1. amorphous In-Ga oxide (In:Ga = 1:5), Ga atom (bonded to 4 O; to 5 O without the defect; 2.90 Å from the defect) at interstitial H (charge -1; as H on metal; nearest metals In at 1.7 Å, Ga at 2.3 Å, Ga at 2.7 Å, Ga at 2.9 Å and Ga at 3.0 Å): r2SCAN (remark: such values missed their lab check; a learned potential made the glass; usually not the lowest form at this charge; includes a lasting rearrangement of the glass) quadrupole coupling C_Q of ⁷¹Ga -16.4 MHz, field-gradient asymmetry η 0.38
2. amorphous Ga-Zn oxide (Ga:Zn = 1:1), Ga atom (bonded to 5 O at 1.86 to 2.11 Å), defect-free, quenched sample 7: r2SCAN (remark: such values missed their lab check; a learned potential made the glass) quadrupole coupling C_Q of ⁷¹Ga 16.8 MHz, field-gradient asymmetry η 0.73